First-principles data

crystal  case  functional  remark  static dielectric constant perpendicular to c at fixed strain  static dielectric tensor component ε_33 at fixed strain
wurtzite-type ZnO with lithium substituted on 16.7% and gallium on 16.7% of the cation sites  zero stress, one Zn32Li8Ga8O48 special quasirandom structure (SQS)  r2SCAN+rVV10  not checked against measurements  8.78  9.48